Within LC-ωPBE-D3(BJ)/SMD//B3LYP-D4 with no outer waters and a literature proton hydration energy, the dissociation of aqueous [Hg(C2O4)(H2O)3] into [Hg(C2O4)(OH)(H2O)]⁻, H⁺ and H2O (ligand, in any protonation state: oxalate) (remark: the same calculation in ωB97M-V/SMD missed its lab check; the method's mean absolute error on like measurements is 4.1 log units) is found to have a pK_a at 25 °C of 1.5.
the aqueous-phase deprotonation reaction [Fe(C2H8N2)(H2O)4]²⁺ → [Fe(C2H8N2)(OH)(H2O)3]⁺ + H⁺ (ligand, in any protonation state: ethylenediamine) was studied in PBE0-D3(BJ)/SMD//B3LYP-D4 with no outer waters and a literature proton hydration energy (remark: the same calculation in ωB97M-V/SMD missed its lab check; the method's mean absolute error on like measurements is 4.1 log units), where its pK_a at 25 °C equals 11.6.
the loss of H⁺ and H2O from [Ce(C2H4NO2)2(H2O)5]⁺ to give [Ce(C2H4NO2)2(OH)(H2O)3] in water (ligand, in any protonation state: glycinate) was studied in ωB97M-V/SMD//B3LYP-D4 with 12 explicit outer waters (remark: this method missed its lab check; the method's mean absolute error on like measurements is 1.6 log units), where its pK_a at 25 °C equals 14.3 and its ΔrG⦵(25 °C) equals 81.4 kJ mol⁻¹.
Within r2SCAN-D4/SMD//B3LYP-D4 with 12 explicit outer waters, the loss of H⁺ and H2O from [Mn(C4H5O6)(H2O)4]⁺ to give [Mn(C4H4O6)(H2O)3] in water (ligand, in any protonation state: L-tartrate) (remark: the same calculation in ωB97M-V/SMD missed its lab check; the method's mean absolute error on like measurements is 2.6 log units) is found to have a pK_a at 25 °C of 3.9.
Within ωB97M-V/SMD//B3LYP-D4 with 12 explicit outer waters, the loss of H⁺ and H2O from [Bi(NO3)(H2O)7]²⁺ to give [Bi(NO3)(OH)(H2O)5]⁺ in aqueous solution (ligand, in any protonation state: nitrate) (remark: this method missed its lab check; the method's mean absolute error on like measurements is 1.6 log units; a species often fell apart among outer waters; a species may have a lower form) is found to have a pK_a at 25 °C of 3.8 and a ΔrG⦵(25 °C) of 21.6 kJ mol⁻¹.